We ran DFT-HSE06 on Ba2SrIn2As2P2 (Cm, #8) and found that its energy of mixing from Ba2SrIn2As4 and Ba2SrIn2P4 in the C2/m structure is 3.724 meV/atom.